Computed values

crystal	symmetry	functional	ΔH_f [eV/atom]
Bi2Mo3O12	P21/c	DFT (r2SCAN)	-1.91
Y2Mo4O15	P21/c	B3LYP	-2.67